Simulation summary

Crystal, Symmetry, System, Method, Remark, Result
ordered Sc0.5Al0.5N, "R-3m, no. 166", -, PET-OMat-S+D3(BJ) (machine-learned potential), -, enthalpy of formation -1.71 eV atom⁻¹
MnPt2Ni9, P4/mmm, -, DFT (PBEsol), -, net magnetization 0.78 μ_B/atom
Hf2ZrMoN4, "P3m1, no. 156", -, PET-OMAD-S (machine-learned potential), -, lowest zone-centre optic mode frequency (negative when imaginary) 79.69 cm-1
Mg3Zn5S7Se, P3m1, -2% biaxial strain in the (11-20) plane, HSE06@PBE, -, calculated band-gap energy 2.85 eV
PbSi3C2Ge2, Amm2, -, MS2, -, average DOS within approximately ±0.2 eV of the Fermi level 0.226 states/eV per atom
LaGe2TaO8, "I-4m2, no. 119", -, r2SCAN meta-GGA, -, calculated min. direct gap 3.723 eV
GaAl2, "I4/mmm, no. 139", uniaxial strain ∥ [100]: +0.8%, DFT (PBEsol), "doubtful: the k-mesh, or the interpolation on it, may be too coarse", volume per atom 16.7 Å3/atom
MgZn2O3, "P2_1/m, no. 11", -, DFT (PBE), -, ΔE relative to the P2/m configuration 0.144 meV/atom